Calculated properties

Crystal, Symmetry, Theory, Remark, Formation energy referenced to the I4/m phases of MoNi₄ and VNi₄ [meV atom⁻¹]
VMoNi₈, P4/m, DFT (LDA), doubtful: it includes the strain energy of another functional's geometry, 0.973